Computed values

formula  symmetry  theory  remark  magnetic moment per atom [μB/atom]
Co2Al2Ge  P3m1  DFT (r2SCAN)  -  0.0
trigonal BiPtTe  P3m1  r2SCAN+D4  -  0.0
tetragonal ordered Zn2Ge0.75Si0.25O4  P-4  DFT (r2SCAN)  -  0.0
Sr6Te2O13  P1  DFT (r2SCAN)  -  0.0
tetragonal LiZr3Pd2N  P4/mmm  DFT (r2SCAN)  -  0.0
orthorhombic zinc monouranate  Cmmm  DFT (r2SCAN)  -  0.0
CaGa  Pnma  DFT (r2SCAN)  -  0.0
rhombohedral Sr4Ag3As3I2  R3m  DFT (PBEsol)  -  0.0
NaLiMgGeSe4  I-4  r2SCAN+rVV10  -  0.0
orthorhombic LaSnGe  Cmcm  DFT (r2SCAN)  -  0.0
tetragonal YSnO2F  P4/nmm  DFT (r2SCAN)  -  0.0
tetragonal Pd4Ag5  I4/mmm  DFT (r2SCAN)  -  0.0
monoclinic gallium(III) molybdate  P2/c  r2SCAN+U  -  0.0
orthorhombic beryllium diiodide  Ibam  HSE06+D3  -  0.0
hexagonal K2Ba3Sb3  P63/mcm  r2SCAN+rVV10  -  0.0
orthorhombic ZnBe2O3  Cmc21  DFT (r2SCAN)  -  0.0
A-type Y2O3  P-3m1  DFT (r2SCAN)  -  0.0
trigonal Se4S  P3221  DFT (r2SCAN)  -  0.0
CsZr2Ti4GaSi9Te2  P-4m2  r2SCAN+rVV10  -  0.0
Pd6AuAl  C2/m  DFT (r2SCAN)  -  0.0
triclinic PtAl7F24  P-1  DFT (r2SCAN)  the magnetic order is undecided  0.0
NiAs-type vanadium monophosphide  -  DFT (r2SCAN)  -  0.0
Li5CoN3  Pmmn  DFT (r2SCAN)  -  0.0
orthorhombic Ag2CdSiS4  Pmn21  DFT (r2SCAN)  -  0.0
Tl4Sn3O12  P-1  DFT (r2SCAN)  -  0.0
cubic Ca6Nb10C15  Im-3m  DFT (r2SCAN)  -  0.0
monoclinic ordered GaSb0.75As0.25  C2  r2SCAN+rVV10  -  0.0
triclinic LuWO4Cl  P-1  DFT (r2SCAN)  -  0.0
TlAc3O3  C2/m  r2SCAN+rVV10  -  0.0
trigonal Hf12GaC9Bi6  P-31m  DFT (r2SCAN)  -  0.0
rhombohedral Al32O45  R32  DFT (r2SCAN)  -  0.0
Ru3Ga  C2/m  DFT (r2SCAN)  -  0.0